compound, theory, remark, electron barrier [eV], hole barrier [eV]
Zr₀.₉Ti₀.₁O₂ gate dielectric on monolayer MoSe₂, r2SCAN with hybrid band edges, a learned potential made the glass; this method failed its lab check, 1.371, 2.355